Computed values

Within hybrid DFT (HSE06), Ca7BeNb8F48 (space group P1, triclinic) is found to have a formation enthalpy of -3.50 eV/atom.
ZrRuSb (space group F-43m) was studied in DFT (r2SCAN), where its formation enthalpy equals -0.66 eV/atom.